DFT results

Compound	Space group	Theory	Calculated E<sub>g</sub> [eV]
ZnHg<sub>3</sub>Ge<sub>2</sub>Te<sub>8</sub>	C2	DFT-r2SCAN	0.48